HSE06-D3(BJ)//r2SCAN+rVV10 gives the reaction SiCl3* → SiCl2* + Cl* (further dissociation; following Si2Cl6 → SiCl3* + SiCl3*; the grafted Si is bonded to one Ge of the surface; SiCl3 = trichlorosilyl) on Ge(100)-p(2×2) with tilted dimers and no adsorbates (1.28 nm² supercell) (remark: not checked against measurements) a ΔE_rxn of 0.25 eV and a ΔE_r (product at best site found) of -0.06 eV.
RPBE on rescaled r2SCAN geometries gives one additional Br atom incorporated in an amorphous WSi2 matrix (mean across supercells, equilibrium occupancy θ = 0.5 at the most stable site, ideal Br2 gas) (remark: not checked against measurements; the glass itself settled at a site, which makes this unsure; a site's energy may be too low, if the glass itself settled; a most stable site has a host atom moved to another place, and a lower one may have been missed; a learned potential made the glass) a log₁₀(p/bar) of the gas at 25 °C of 70.0, a log₁₀(p/bar) of the gas at 100 °C of 57.8 and a log₁₀(p/bar) of the gas at 400 °C of 36.2.